DFT results

Compound; Symmetry; System; Theory; Result
monoclinic PtHfSe2Te2; #8; -; r²SCAN+D3(BJ); near-Fermi-level density of states (DOS, window half-width ≈ 0.2 eV) 0.150 states/eV per atom
tetragonal platinum palladium arsenide (PtPd5As); #123; substitutional aluminum on the arsenic site (AlAs), 1-in-4 replacement; HSE06; near-Fermi-level density of states (DOS, window half-width ≈ 0.4 eV) 0.415 states/eV per atom